Crystal & Space group & Method & R at λ = 450 nm [%] & R at λ = 550 nm [%] & R at λ = 633 nm [%] & R at λ = 650 nm [%] \\
\hline
Sr$_2$Ag$_2$Ge & C2/c, monoclinic & DFT-r2SCAN & 53 & 55 & 55 & 55 \\
Ca$_2$Rh$_3$CuSb$_4$ & P-4m2, tetragonal & DFT-r2SCAN & 31 & 45 & 53 & 55 \\
Ca$_2$Pd$_3$ZnGe$_4$ & P-4m2, tetragonal & DFT-r2SCAN & 38 & 60 & 68 & 69 \\
Cr$_5$Pt$_3$ & Cmmm, orthorhombic & DFT-r2SCAN & 59 & 54 & 52 & 53 \\